Simulation summary

* sinoite (disilicon dinitride oxide), silicon-site beryllium: HSE06 hybrid DFT (remark: this charge state isn't settled) r_min(Be–O), charge state q = -2 1.59 angstrom, Be off-site displacement, q = -2 0.02 angstrom
* α-cristobalite SiO2(101) with 4.9 single silanols per nm², reaction O-H* + SiMe3(OEt) → O-SiMe2(OEt)* + CH4 (first ligand exchange), 1.63 nm² cell: transition-state theory on r2SCAN+rVV10 (remark: this method missed its lab check on barriers) lg(k/s⁻¹), adsorbed state → TS, at 100 °C -13.1, lg(k/s⁻¹), adsorbed state → TS, at 200 °C -7.8, lg(k/s⁻¹), adsorbed state → TS, at 300 °C -4.4, lg(k/s⁻¹), adsorbed state → TS, at 400 °C -2.0
* the reaction Mo(PhEt)2(g) + 16 HCOOH(g) → Mo(s) + 32 CO(g) + 26 H2(g), PhEt: ethylbenzene: RPBE//rev-vdW-DF2 (remark: this method missed its lab check, putting depositions too far uphill) reaction energy (electronic) 34.01 eV, reaction free energy ΔG(T = 200 °C, p_i = 1 bar for each gas) -0.13 eV, reaction free energy ΔG(T = 300 °C, p_i = 1 bar for each gas) -5.83 eV, reaction free energy ΔG(T = 400 °C, p_i = 1 bar for each gas) -11.56 eV
* adsorbed SiCl₃N(CH₃)₂ on the Mo–Si-terminated t-MoSi₂(110) surface (t = tetragonal): RPBE//rev-vdW-DF2 (remark: the same calculation in rev-vdW-DF2 missed its lab check) binding energy to the surface (negative if bound) 0.16 eV, formation energy w.r.t. CH₄(g), NH₃(g), SiH₄(g), HCl(g) and H₂(g) -0.03 eV
* a-Al₂O₃ surface, F surface density 7.2 nm⁻², reaction Al* + 3 F* + 2 Hacac(g) → Al vacancy + AlF(acac)2(g) + 2 HF(g) at a top Al atom (originally bonded to 2 O and 2 F), 1.11 nm² surface cell: ωB97M-V//r2SCAN+rVV10 (remark: r2SCAN+rVV10 missed its lab check on which materials etch; one patch of a glass that a learned potential made; the surface is metastable, as it has a lower form) ΔE_overall per atom removed 1.98 eV
* Hf₀.₅Zr₀.₅O₂:Mg (Pca2₁, 6.25% cation-site substitution, 3.12% of O sites vacant for charge balance), (001) film, ε_xx = ε_yy = +2%, single SQS cell (Hf₁₅Zr₁₅Mg₂O₆₂): DFT-LDA (remark: not checked against measurements) calculated band-gap energy (counting any defect levels) 3.72 eV
* bare (110) face of tungsten, MoCl5 adsorbed on a full inhibitor layer of butyltrihydroxysilane (bound by Si(nBu)(OH)3 → SiC4H11O3* + ½ H2; 5.4 per nm²), less one molecule per cell,, 1.48 nm² slab cell, gas phase at 10 Pa: transition-state theory on r2SCAN+rVV10 (remark: not checked against measurements; each molecule is taken to wait as the bound ion; the adsorbed precursor is ionized, so this holds only at about one per cell; the reference layer relaxed to a lower form; with estimated vibrations) log₁₀ of the equilibrium fractional surface coverage of the undissociated molecule at 400 °C, reactions excluded 0.0
* additional F atom in a-TiN, in one cell, at the highest saddle of the easiest endless path, with nearby atoms Ti 1.94, Ti 2.05, N 2.16, Ti 2.25 Å away: r2SCAN meta-GGA (remark: a learned potential made the glass; no mode is imaginary here, as the unstable one also moves the host) lowest of the three F vibrational frequencies with host atoms fixed 106 1/cm, vibrational wavenumber of F in the frozen host (intermediate of three modes) 361 1/cm, highest of the three F vibrational frequencies with host atoms fixed 584 1/cm